Simulation summary

Calculations on an isolated pair of neutral Mg and Co atoms (lowest electronic state found, spin-unrestricted) with scalar-relativistic LDA (remark: unlike r2SCAN's) yield a number of spin-up minus spin-down electrons with the atoms 1.8 Å apart of 1.